SF6 adsorbed on a free monolayer of MoS2, with one top S in 16 missing, coverage 0.72 per nm², intact
functional: HSE06-D3//r2SCAN+rVV10
remark: not checked against measurements
adsorption energy (negative if bound): -0.34 eV